First-principles data

* MgCd3SeTe3 (P3m1), -1.5% uniaxial strain along [11-20]: HSE06 hybrid DFT lattice constant a 4.556 Å, lattice constant c 14.91 Å, density 5.156 g/cm³, mean distance to the nearest neighbour 2.753 Å, shortest distance from Cd to its first shell of neighbours 2.663 Å, longest distance from Cd to its first shell of neighbours 2.846 Å
* trigonal Tl2ZrF6 (P-3m1), (0001)-plane biaxial strain: +3%: WC computed smallest direct gap 5.110 eV
* cubic BaTiF6 (Fm-3m): HSE06 hybrid DFT density 2.791 g/cm³, mean distance to the nearest neighbour 1.958 Å, lattice constant a 8.929 Å, mean distance from the Ba site to its 6 nearest neighbours 2.598 Å
* orthorhombic Cd2OSe (Pnma): DFT-LDA computed band gap 0.0 eV
* rhombohedral V2AlC (R-3m): HSE06 hybrid DFT computed band gap 0.0 eV [measured: V2AlC (MAX phase, P63/mmc): band gap = 0 eV (a metal, no gap)]
* rhombohedral MgBi2HfO6 (R3): r2SCAN meta-GGA volume 14 Å³ per atom
* monoclinic Bi2Ge2O7 (C2/m), at 12 gigapascals: GW (G0W0@r²SCAN) computed band gap 3.6 eV
* hexagonal RbBaAs (P63/mmc): GGA-PBEsol mean electron mass 0.27 electron masses